Calculated properties

When diffusion of the Cu self-interstitial along the (211) twin boundary in θ-CuAl2 is calculated with r2SCAN (remark: not checked against measurements), the [01-1] migration barrier is 1.25 eV, the in-plane migration barrier perpendicular to [01-1] is 1.25 eV, the lowest-direction migration energy relative to bulk is 0.50 eV and the migration barrier in the easiest direction minus the bulk's, plus the segregation energy is -0.31 eV.
We ran LAK on r2SCAN geometries on an O atom (bonded to 2 In, 1 Ga and 1 Zn; 3.49 Å from the defect) at an O vacancy holding two H (charge +2; as one H on metal and a hydroxyl; the missing O was bonded to 3 In and 1 Ga; nearest metals Ga at 1.8 Å, In at 2.3 Å, In at 2.5 Å, In at 2.5 Å and Ga at 3.6 Å) in amorphous 2:1:2 indium-gallium-zinc oxide (remark: such values missed their lab check; a learned potential made the glass) and found that its ¹⁷O quadrupolar coupling constant C_Q is 3.78 MHz.
We ran a collision-limit estimate on CCSD(T)//PBE0-D3(BJ) on the gas-phase reaction InCl(OiPr)2 → In(OiPr)2 + Cl (remark: not checked against measurements) and found that its upper-limit estimate of log10(k∞ / s⁻¹) at T = 200 °C is -24.0, its upper-limit estimate of log10(k∞ / s⁻¹) at T = 300 °C is -16.8 and its upper-limit estimate of log10(k∞ / s⁻¹) at T = 400 °C is -11.8.
When the band of the O-H stretch of hydrogen-bonded OH bonded to Si (one mode per cell) at the reacting site after the step O-HfCl3* + N2H4 → O-HfCl2(NHNH2)* + HCl (earlier: HfCl4 binds at O-H and loses Cl as HCl) on (101)-oriented alpha-cristobalite SiO2 with 4.9 Q3 Si-OH surface sites per nm² (cell covering 1.6 square nanometres) is calculated with PBEsol (remark: not checked against measurements; the product may have lower forms), the IR band intensity per simulation cell (electric field along the surface normal) is 290 km/mol.
We ran PBEsol on Zr segregant at the O-terminated Mo(110)/SiO2(0001) coincidence interface (SiO2 as α-quartz) (1 solute per 1.19 nm², 17:6 surface unit cell match, twist angle 4.7°, SiO2 strain -0.9% and -4.3%) (remark: the same calculation in r2SCAN missed its lab check; an idealized interface, with no sites tried inside the SiO2; the partner has distorted; the conductor would break within itself first; the fracture surfaces are metastable; the bare oxygen-rich face may have a lower form) and found that its Rice-Wang embrittlement energy per solute atom, signed negative for embrittlers and positive for cohesion enhancers, solute ending up on the Mo fracture surface is 0.66 eV.
When La on Si's site in a stack of amorphous SiO2 between W(110) electrodes with 1.8 more O per nm² (9.5 Å from the electrode's outer plane at interface 1, in the amorphous SiO2, at a site bonded to 4 O, 8.8×10¹³ per cm²) is calculated with r2SCAN (remark: one site in one model; a lone defect's would differ; not checked against measurements), the formation energy at the electrode's Fermi level (against double hcp La and Si) is 0.30 eV.
We ran r2SCAN ΔSCF on r2SCAN+rVV10 geometries on a C atom (in C11H13Hf; bonded to 3 H and Hf, and to 3 Ru of the surface) of reacted HfCp2Me2 (split into C11H13Hf (on Ru) and CH3 (on Ru)) on clean Ru(0001) (areal coverage of 0.99 per square nanometer) (remark: not checked against measurements; other products may be lower) and found that its core-level C 1s binding-energy shift (relative to C bonded to 3 H and Hf in gaseous HfCp2Me2, after adding the adsorbate-free surface's work function) is 1.53 eV, its initial-state part of the C 1s shift (relative to C bonded to 3 H and Hf in gaseous HfCp2Me2, after adding the adsorbate-free surface's work function) is 4.41 eV and its final-state (screening) part of the C 1s shift (relative to C bonded to 3 H and Hf in gaseous HfCp2Me2, after adding the adsorbate-free surface's work function) is -2.88 eV.
When a Si atom (bonded to 3 O at 1.61 to 1.64 Å and 1 N at 1.71 Å; bonded to the added N; 3.2 Å into the amorphous SiO2 from the interface) at a Si dangling bond (backed by three O) with added NH2 (charge 0; 2.7 Å into the amorphous SiO2 from the interface) in a stack of SiO2 on Si(001) is calculated with r2SCAN ΔSCF on HSE06 geometries (remark: atoms' shifts narrowly missed their lab check; one small model of the interface; the frozen core made Si's shifts 12% too large in test molecules; includes this model's interface dipole), the Si 2p BE shift (zero at the mean line inside defect-free Si) is 3.68 eV.
When the reaction Hf* + 4 F* + 4 Sn(acac)2(g) → Hf vacancy + Hf(acac)4(g) + 4 SnF(acac)(g) at a top Hf atom (originally bonded to 5 F and 1 O) on amorphous HfO2 with 6.7 F per nm² (1.19 nm² cell) is calculated with RPBE//r2SCAN+rVV10 (remark: r2SCAN+rVV10 missed its lab check on which materials etch; one patch of a glass that a learned potential made; the surface is metastable, as it has a lower form), the energy of the overall reaction per atom removed is 1.14 eV.
We ran r2SCAN on an O atom (bonded to 2 In and 2 Zn; 2.95 Å from the defect) at an O vacancy holding one H (charge +1; as H on metal; the missing O was bonded to 3 In and 1 Zn; nearest metals Zn at 2.1 Å, In at 2.1 Å, In at 2.6 Å, In at 3.1 Å and In at 3.2 Å) in a-InZnO (In:Zn = 1:2) (remark: such values missed their lab check; a learned potential made the glass) and found that its ¹⁷O quadrupolar coupling constant C_Q is 2.76 MHz and its asymmetry parameter of the nuclear quadrupole interaction is 0.84.
We ran PBEsol on polar orthorhombic (Pca21) HfO2 with 75% Zr on the cation sites, the dopants filling adjacent cation planes in turn, normal to the a axis (Zr24Hf8O64 periodic cell, no epitaxial constraint, relaxed lattice) and found that its calculated energy gap (counting any defect levels) is 3.9 eV.
We ran r2SCAN ΔSCF on r2SCAN+rVV10 geometries on an F atom (in F5Mo; bonded to Mo; one of 3 alike) of reacted MoF6 (split into F5MoO (with O from the slab, on Ti) and F (on Ti)) on hydroxylated anatase TiO2 (001) facet with 4.7 singly coordinated OH groups per nm² (areal coverage of 0.78 per square nanometer) (remark: not checked against measurements; the real surface's full reconstruction is left out; other products may be lower) and found that its F 1s BE shift, initial-state part (reference: F bonded to Mo in gas-phase MoF6) is -0.48 eV.
We ran LAK on r2SCAN geometries on an O atom (bonded to 1 In, 1 Ga and 2 Zn; 3.80 Å from the defect) at interstitial H (charge -1; as a hydroxyl; nearest metals Zn at 2.4 Å, Ga at 2.5 Å, Ga at 2.7 Å, Zn at 2.9 Å and Zn at 2.9 Å) in InGaZnO4 (amorphous) (remark: such values missed their lab check; a learned potential made the glass; it may ionize in a larger cell; metals trap two of the electrons, and in HSE06 such forms are almost never as stable as charge +1) and found that its ¹⁷O quadrupolar coupling constant C_Q is -3.31 MHz.
When an m-ZrO2 (111) slab in vacuum (P21/c, 2 cation layers) (4 H2O adsorbed on each surface per 49 Å² cell) is calculated with HSE06 on r2SCAN+rVV10 geometries (remark: not checked against measurements), the energy with respect to the bulk monoclinic (P21/c) phase and isolated H2O at 0 K is -60.0 meV per cation.
We ran ωB97X-D3(BJ) on the reactant complex of the gas-phase abstraction Ru(chd)(CO)3 + CH3 → Ru(cyclo[CH2CHCHCHCHCH])(CO)3 + CH4 (doublet; chd: 1,3-cyclohexadiene) and found that its ΔS(298 K, 1 bar) relative to separated reactants is -93.9 J/(mol K), its Hirshfeld charge of the first reactant fragment is -0.01 e and its fragment spin population of reactant 1 is 0.04.
We ran harmonic transition-state theory on rev-vdW-DF2 on the reaction TiCpCl3* + H* → TiCl3* + CpH* on N/Ti-terminated TiN(100) (remark: this method missed its lab check on barriers; the saddle is only one stage's, and another may be higher; DFT didn't follow the whole path) and found that its log10(k_rev/s⁻¹) at 300 °C, per site at unit coverages is 11.1.
We ran DD-r2SCAN on a Ru substitutional on Si in 3C-SiC (global-minimum configuration found for each charge state) (remark: not checked against measurements) and found that its diagonal component of the isotropic elastic dipole tensor, P11 = P22 = P33 (charge state 0, positive for lattice expansion) is 7.8 eV.
When the dissociation of SiH2ClBr into SiH2Cl and Br in the gas phase is calculated with CCSD(T)//ωB97X-D3(BJ) (remark: not checked against measurements), the BDE(0 K) is 3.96 eV.
We ran PBEsol on rescaled r2SCAN geometries on a free-standing 1.1 nm thick (100) film of CoSi in P213 (20 atomic layers, Co/Si termination on both surfaces, each cut 0.87 Å above the next Co/Si layer, ordered O adlayer on the top surface at 5.2 atoms/nm², T = 300 K, transport along the lower-conductance in-plane <100> direction) (remark: not checked against measurements; for the clean film: functionals differ widely on its moments) and found that its G_bal/G_bal,clean along the same crystal direction is 0.733.
Experimentally, Ge (Fd-3m) has a defect level above the valence band of 0.22 eV (for Ni, double acceptor, first ionization level) and a defect level below the conduction band of 0.299 eV (for Ni, double acceptor, substitutional, -/2-, DLTS). When substitutional Ni in diamond-cubic Ge in Fd-3m is calculated with HSE06 (remark: an unsure finite-size correction; spin-orbit coupling matters here, and is left out; less sure for a partly filled d or f shell; a charge may not be stable; this method missed its lab check), the (1−/2−) level relative to the valence band maximum is 0.71 eV and the (1−/2−) level's depth below the conduction band minimum is 0.05 eV.
When the H adatom on Al/Ni-terminated NiAl(110) at an initial O coverage of 10.7 nm⁻² (0.94 nm² of surface per periodic cell) is calculated with r2SCAN+rVV10//rev-vdW-DF2 (remark: the same calculation in rev-vdW-DF2 missed its lab check on clean surfaces; the surface itself rearranges), the formation energy relative to H2(g) is -0.64 eV and the adsorption energy difference from the bare surface (positive if weaker) is -0.19 eV.
We ran HSE06 (partly with r2SCAN force constants) + T-matrix and Boltzmann transport on a Se substitutional on O in corundum (Al2O3) (charge state 0, defect concentration 1×10²⁰ cm⁻³, T = 300 K, within the RTA) (remark: the same calculation in r2SCAN missed its lab check) and found that its ν at 50% cumulative κL is 4.0 THz and its phonon mean free path (MFP) at which cumulative κ reaches 50% of the total is 46 nm.
We ran harmonic transition-state theory on optB88-vdW//rev-vdW-DF2 on *SiH2OH → *SiHOH + *H on t-MoSi2(112) (tetragonal phase, Si-terminated) (remark: the same calculation in rev-vdW-DF2 missed its lab check on barriers; the barrier may be too low, as DFT didn't follow the whole path) and found that its log10 of the forward rate constant in s⁻¹ at 200 °C is 5.9, its log10 of the forward rate constant in s⁻¹ at 300 °C is 7.2, its log10 of the forward rate constant in s⁻¹ at 400 °C is 8.1 and its log10(k_rev/s⁻¹) at 300 °C, per site at unit coverages is 4.3.
We ran RPBE//r2SCAN+rVV10 on the reaction F* + H* → HF (ligand's removal by adsorbed hydrogen; following HF → F* + H*) on clean Cu(111) (cell cross-section 0.88 nm² parallel to the surface) (remark: not checked against measurements) and found that its energy barrier is 0.96 eV and its Ea,rev (from adsorbed products) is 1.12 eV.